As DB (neighbors: 2 Ga, 1 Al) near the Al2O3/GaAs(001) interface (As-terminated GaAs), 1.0 Å into the GaAs from interface 2, the lower As-terminated (001) face of GaAs against Al2O3, total charge +1, reaction: among the atoms of As-H + H in a bond of the channel, a step that breaks As-Al and As-H and forms As-H and Ga-As by r2SCAN (remark: one path at one site in one model; a more direct path may be much lower; only H's modes are counted; not checked against measurements) → zero-point correction to the forward barrier (with hydrogen) -0.083 eV, zero-point correction to the forward barrier (with deuterium) -0.059 eV, zero-point correction to the reverse barrier (with hydrogen) -0.105 eV, zero-point correction to the reverse barrier (with deuterium) -0.075 eV, zero-point correction to the reaction energy (with hydrogen) 0.022 eV, zero-point correction to the reaction energy (with deuterium) 0.015 eV
methylated amorphous SiO2 (a model of SiOCH), with 2.8 Si-CH3 and 1.4 OH per nm², reaction O-H* + SiMe3Cl → O-SiMe3* + HCl (SiMe3Cl = chlorotrimethylsilane), 1.45 nm² cell by r2SCAN+rVV10 (remark: one patch of a glass that a learned potential made; the slab may have a lower form) → length of the new Si-O bond in the product 1.66 Å
rock salt magnesium oxide, point defect P_{O}, charge +1, spin 1, about D3d symmetry, nucleus: P with 6 Mg at 2.35 Å, part of the defect and with the most spin by DD-PBE0 on HSE06 geometries → net spin on the atom (in its Voronoi cell) 1.200 electrons
clean W(100) surface, one impact of a neutral 15 eV He atom, incident along the normal, on a line that passes 1.16 Å from W at the top and 1.63 Å from W at the top, slab at 0 K by r2SCAN molecular dynamics (remark: not checked against measurements; one trajectory, not a mean) → kinetic energy of the reflected He 9.58 eV, share of its energy that the reflected He keeps 63.9 %, exit angle of the reflected He (from the normal) 26 degrees, scattering angle of the reflected He (from its incident direction) 154 degrees
Si in place of one Nb atom 4.6 Å below the Nb(110) surface by rev-vdW-DF2 → height of Si above the clean surface's top atoms -4.59 Å, displacement of Si from the lattice site 0.01 Å, distance from Si to the nearest Nb 2.82 Å, Bader charge of Si -0.96 e, largest displacement of a host atom 0.08 Å
germanium-I, point defect V_{Ge}, at the measured lattice, charge -1, spin 1/2, about Cs symmetry, nucleus: Ge with 4 Ge at 2.45 to 2.49 Å, 2.49 Å from the atom with the most spin, mean of 2 alike by r2SCAN on HSE06 geometries (remark: probably depends on the cell's size; sensitive to the k-mesh) → net spin on the atom (in its Voronoi cell) 0.037 electrons
an isolated pair of neutral Ne and W atoms, lowest electronic state found, relative to the separate atoms by scalar-relativistic MP2 (remark: not checked against measurements) → interaction energy (0.3 Å apart) 4538.6 eV, interaction energy (0.35 Å apart) 3008.6 eV, interaction energy (0.4 Å apart) 2075.8 eV, interaction energy (0.45 Å apart) 1478.8 eV, interaction energy (0.5 Å apart) 1074.8 eV, interaction energy (0.6 Å apart) 583.6 eV
Cu in Fm-3m, W-C pair (W on Cu's site and interstitial C), 108-site supercell by RPBE on rescaled r2SCAN geometries (remark: not checked against measurements; only an order of magnitude, with no vibrational entropy) → log10 of the equilibrium pairing constant (the pairs' concentration over the product of the lone atoms', all per host atom, in dilute solution at 100 °C) 18.3, log10 of the equilibrium pairing constant (the pairs' concentration over the product of the lone atoms', all per host atom, in dilute solution at 400 °C) 10.5
O2 on hydroxylated wurtzite ZnO(0001) (5.6 bridging OH/nm²), associative (non-dissociative) adsorption at 0.92 nm⁻² by ωB97M-V//r2SCAN+rVV10 (remark: not checked against measurements; the slab has an unscreened polarization field) → adsorption energy (negative if bound) -0.15 eV
Ni3Si (trinickel silicide) in Pm-3m, no. 221, F diffusing interstitially, p(HF) = p(H2) = 1 bar, assuming a dilute solution and no compound formation by PBEsol + harmonic transition-state theory on rescaled r2SCAN geometries and vibrations (remark: not checked against measurements) → log10 of the permeability in atoms/(m s) (100 °C) -58.1, log10 of the permeability in atoms/(m s) (400 °C) -24.0, log10 of the permeability in atoms/(m s) (800 °C) -8.1
amorphous HfO2 with 6.7 OH/nm², reaction ethanedithiol → C2H5S2* + H* (by S-H scission; ethanedithiol = 1,2-ethanedithiol), 1.19 nm² periodic slab model by r2SCAN+rVV10 (remark: one patch of a glass that a learned potential made) → H-O distance at the transition state (a bond that the reaction forms) 1.26 Å, S-Hf distance at the transition state (a bond that the reaction forms) 2.77 Å, S-H distance at the transition state (a bond that the reaction breaks) 1.62 Å, lower bound on the transition state's imaginary frequency 601 cm-1
SiH2(NHtBu)2 adsorbed on Si(111), with one CH3 on each top Si atom, associative (non-dissociative) adsorption at 0.65 nm⁻² by HSE06-D3//r2SCAN+rVV10 (remark: not checked against measurements) → adsorption energy (negative if bound) -0.53 eV
gas-phase electron–SiClI collision process yielding the SiI⁺ fragment ion, a neutral Cl atom and 2 free electrons by ωB97M-V//ωB97X-D3(BJ) (remark: not checked against measurements) → thermochemical threshold energy at 0 K 11.48 eV
H atom in an interstitial position near the boundary between orthorhombic Hf0.5Zr0.5O2(100) and amorphous Al2O3, site in a-Al2O3 at 2.5 Å from interface no. 2, bound to 1 O in the +1 state and to 2 Al in the -1 state by r2SCAN (remark: one site in one model; one charge is only metastable; the same calculation in HSE06 missed its lab check) → transition level above valence band of orthorhombic Hf0.5Zr0.5O2 (+1/0) 5.08 eV
isolated neutral Ag–W diatomic system, CM-frame energies, classical scattering off the repulsive wall of the lowest electronic state found by scalar-relativistic r2SCAN (remark: not checked against measurements) → momentum-transfer cross section (at 100 eV) 5.14 Å², momentum-transfer cross section (at 300 eV) 3.37 Å², momentum-transfer cross section (at 1000 eV) 1.99 Å², momentum-transfer cross section (at 3000 eV) 1.13 Å²
oxidation of the Si-Si linkage in Si(OH)3-SiH3 (a molecular model of silicon) in aqueous media with H2O2 as the oxidant, no further explicit waters, etchant at 1 mol/L, an alternative to the lowest path found, one-step oxidation by ωB97M-V/SMD//B3LYP-D4 (remark: this method missed its lab check; a closed shell was kept, though an open one is lower; probably too high, as this functional overestimates saddles with a long O-O bond) → Gibbs energy barrier at 25 °C (largest rise from the reactants or any minimum reached first) 156.6 kJ/mol
gas-phase reaction [CH3][N]1[SiH]2[N]([CH3])[C]12[CH3] → [CH3][N]1[SiH]2[N][C]12[CH3] + CH3 by a collision-limit estimate on PBE0-D3(BJ) with Lindemann falloff (remark: not checked against measurements) → log10 of an upper bound on the rate constant in s⁻¹ (300 °C, in 100 Pa of N2) -6.5
second transition state in the aqueous cleavage of the Si-O bond of SiF3-OAs(OH)2 (a cluster model of arsenic-doped oxide) by water, 3 further explicit waters, in pure water, associative path; at this point: H transfer by ωB97M-V/SMD//B3LYP-D4 → Si-O Wiberg bond order (bond to the leaving group) 0.71, intrinsic atomic orbital charge on the central Si 2.01 e, intrinsic atomic orbital charge on the leaving O -0.96 e
the gas-phase dissociative electron attachment e⁻ + Ni(CO)2(OH2) → Ni(CO)2⁻ + H2O by B2GP-PLYP-D3(BJ)//ωB97X-D3(BJ) (remark: not checked against measurements; the double hybrid and the other functionals disagree; spin-contaminated) → thermochemical threshold energy at 0 K 2.09 eV
amorphous ZrO2, reaction Zr-O + H2 → Zr-H + H-O of one molecule with one Zr-O bond, at one 2.16 Å bond picked for a low product, with the attacked Zr bonded to 6 O, and the leaving O to 3 Zr at angles of 101° and 102° to the bond by r2SCAN+rVV10 (remark: this method missed its lab check on reaction energies; a learned potential made the glass; other bonds change too; the search is unsure in glasses with a metal; the attacked bond doesn't fully break; includes a lasting rearrangement of the glass) → free energy of reaction (each gas at 1 bar, 25 °C) 0.96 eV, free energy of reaction (each gas at 1 bar, 400 °C) 1.47 eV, free energy of reaction (each gas at 1 bar, 900 °C) 2.15 eV
In2O3 in the amorphous phase, O atom (bonded to 3 In; 2.81 Å from the defect) at interstitial H (charge -1; as H on metal; nearest metals In at 1.8 Å, In at 1.9 Å, In at 3.2 Å, In at 3.3 Å and In at 3.4 Å) by r2SCAN (remark: not checked against measurements; a learned potential made the glass; usually not the lowest form at this charge; includes a lasting rearrangement of the glass; without the cell's charged background, about 0.2 eV higher per unit of positive charge; with the core hole its sign may differ) → initial-state O 1s binding-energy shift (relative to its element's mean in the defect-free film) -0.53 eV, initial-state O 1s binding-energy shift (relative to the same atom without the defect) 0.01 eV
aqueous GeH2(GeH3)-H, before any attack on the bond shown by the dash by B3LYP-D4/C-PCM → Ge-H distance (bond to the leaving group) 1.543 Å
fragmentation of surface-bound MoO(OH) into surface-bound MoO and OH on the silicon-terminated (10-11) face of MoSi2 in its hexagonal form by RPBE//rev-vdW-DF2 (remark: this method puts whole depositions too far uphill) → reaction energy (each species adsorbed separately) 0.26 eV
CoSi2(111) surface reaction SiCl3N(C(CH3)(NCH(CH3)2))(CH(CH3)2) → iPr-amd + SiCl3 (Si termination, all species adsorbed), iPr-amd: N,N'-diisopropylacetamidinate by harmonic transition-state theory on optB88-vdW//rev-vdW-DF2 (remark: the same calculation in rev-vdW-DF2 missed its lab check on barriers; a lower, chelated state may have been missed; a lower path, on which other bonds change too, may exist) → log10 of the forward rate constant in s⁻¹ (200 °C) -11.6, log10 of the forward rate constant in s⁻¹ (300 °C) -7.6, log10 of the forward rate constant in s⁻¹ (400 °C) -4.7